First-principles data

r2SCAN ΔSCF on r2SCAN+rVV10 geometries run on adsorbate-free Mo (110) facet, P atom (bonded to 3 O and C) of intact adsorbed BuPO3H2, surface concentration Γ = 0.65 nm⁻² (remark: not checked against measurements) finished: core-level P 2p3/2 binding-energy shift (relative to P bonded to 3 O and C in gaseous BuPO3H2, after adding the adsorbate-free surface's work function) = -0.18 eV, initial-state part of the P 2p3/2 shift (relative to P bonded to 3 O and C in gaseous BuPO3H2, after adding the adsorbate-free surface's work function) = 2.13 eV, final-state (screening) part of the P 2p3/2 shift (relative to P bonded to 3 O and C in gaseous BuPO3H2, after adding the adsorbate-free surface's work function) = -2.31 eV
PBEsol ΔSCF on r2SCAN+rVV10 geometries run on adsorbate-free Cu (100) facet, P atom (bonded to 3 H, and to Cu of the surface) of intact adsorbed PH3, surface concentration Γ = 0.99 nm⁻² (remark: not checked against measurements) finished: shift in P 2p3/2 core ionisation energy (binding energy plus adsorbate-free surface work function) relative to phosphorus attached to 3 H in PH3 gas = -1.38 eV